Simulation summary

Formula & System & Method & Se 4p component of the MO emptied upon vertical ionization [%] & H 1s component of the MO emptied upon vertical ionization [%] & Root-mean-square radius of the orbital emptied on vertical ionisation [Å] \\
\hline
gaseous SeMe(tBu) & name: (tert-butyl)(methyl)selenium & ωB97M-V//ωB97X-D3(BJ) & 92 & 5 & 1.6 \\